Calculated properties

r2SCAN+rVV10 run on Hf0.5Zr0.5O2:Zn (Pca2₁, 3.12% cation-site substitution, 1.56% of O sites vacant for charge balance), (111) film at 0% biaxial strain, one quasi-random Zr16Hf15ZnO63 cell finished: Born effective charge Z* of Zn (average) = 2.40 e, Born effective charge Z* of Hf (average) = 5.22 e, Born effective charge Z* of Zr (average) = 5.30 e, Born effective charge Z* of O (average) = -2.63 e
r2SCAN+rVV10 run on wurtzite ZnO co-doped with Na (4.17% of cation sites) and Sc (4.17% of cation sites), stress-free, one quasi-random Zn44Na2Sc2O48 cell finished: mean in-plane Born effective charge of Zn (plane normal to c) = 2.07 e, mean BEC of Zn along c = 2.12 e, mean in-plane Born effective charge of Na (plane normal to c) = 1.01 e, mean BEC of Na along c = 1.05 e, mean in-plane Born effective charge of Sc (plane normal to c) = 3.16 e, mean BEC of Sc along c = 3.38 e
r2SCAN+rVV10 run on wurtzite Zn0.67Mg0.33O with Sn on 4.17% of the cation sites and compensating vacancies on 4.17% of the cation sites, stress-free, one quasi-random Zn28Mg16Sn2O48 cell finished: mean in-plane Born effective charge of Zn (plane normal to c) = 2.02 e, mean BEC of Zn along c = 2.06 e, mean in-plane Born effective charge of Mg (plane normal to c) = 1.88 e, mean BEC of Mg along c = 2.04 e, mean in-plane Born effective charge of Sn (plane normal to c) = 3.31 e, mean BEC of Sn along c = 3.88 e